Computed values

According to LAK ΔSCF on r2SCAN geometries, an In atom (with a share of the trapped electrons; neighbours O at 2.08, 2.31, 2.38 and 2.38 Å; nearest metal Zn at 2.53 Å; 2.63 Å from the defect) at an O vacancy (charge 0; the missing O was bonded to 2 In and 2 Zn; nearest metals Zn at 1.7 Å, In at 2.2 Å, In at 2.6 Å, Zn at 3.0 Å and Ga at 3.1 Å) in amorphous InGaZnO_x (In/Ga/Zn molar ratio 1/1/2) (remark: not checked against measurements; a learned potential made the glass) has a ΔBE(In 3d) relative to the In mean in the defect-free film of -0.41 eV.

According to rev-vdW-DF2, the reaction Ru(tmm)(CO)2* → Ru(tmm)(CO)* + CO* on Ru(10-11) (tmm: trimethylenemethane) has a length of the breaking Ru-C bond in the transition state of 2.41 angstrom, an imaginary frequency of the transition state (magnitude, rigid slab) of 127 cm⁻¹, a total net Bader charge of the adsorbed species in the TS geometry of -0.95 e and a ZPE correction to Ea,fwd of -0.02 eV.

According to B2GP-PLYP-D3(BJ)//ωB97X-D3(BJ), dissociative electron ionisation of an isolated SiBrI molecule into SiBr⁺, atomic iodine and 2 outgoing electrons (remark: not checked against measurements) has a 0 K thermochemical threshold energy of 10.12 eV.

At the r²SCAN level, the 11 non-hydroxyl O atoms (those within 4 Å of the defect) at interstitial H (charge +1; as a hydroxyl; nearest metals In at 2.5 Å, In at 2.6 Å, In at 2.7 Å, In at 2.9 Å and In at 3.0 Å) in a-In-Zn-O (cation ratio In:Zn = 5:1) (remark: not checked against measurements; a learned potential made the glass; without the cell's charged background, about 0.2 eV higher per unit of positive charge) shows a mean initial-state chemical shift in O 1s binding energy with respect to the same sites in the defect-free host of 0.00 eV.

At the ωB97M-V/C-PCM//B3LYP-D4 level, the aqueous cleavage of the Si-N bond of Si(NH2)2F-NHSiH3 (a cluster model of silicon nitride) by HF2⁻ (1 further explicit water, etchant at 1 mol/L, an alternative to the lowest path found, associative path) (remark: this method missed its lab check; with so few waters the separated reactants lie too high, so the etchant seems too reactive; ωB97M-V's Si-N barriers are far below those from measured etch rates) shows a maximum Gibbs energy rise from the reactants or any minimum to a later transition state at 25 °C of 45.8 kJ/mol.

According to vdW-DF2, HNEt2 adsorbed on bare W(110) (coverage 0.88 per nm², intact) has a minimum N-W distance between adsorbate N and surface W of 2.46 angstrom.

According to BEEF-vdW on rescaled rev-vdW-DF2 geometries, subsurface interstitial O under the Al-terminated γ-TiAl(110) surface (indices of the four-atom cell, the most weakly bound atom of an adsorbed layer of 4.4 O atoms/nm² (3 per cell), with the others left on the surface, most stable site 2.15 to 5 Å deep) (remark: the same calculation in rev-vdW-DF2 missed its lab check on pure metals) has an E − E(O on surface) of 0.85 eV.

At the r2SCAN on rescaled PBEsol geometries level, a freestanding nanowire (growth direction [110], diameter 0.74 nm) of platinum (Pt) (space group Fm-3m) (8 atoms per repeat, in a competing spin state with moments of up to 0.46 μB that sum to 2.26 μB) (remark: not checked against measurements; functionals differ widely on its moments; another spin state competes) shows a Sharvin conductance per unit area for current along the wire axis at 300 K of 1.35 ×10¹⁵ S/m².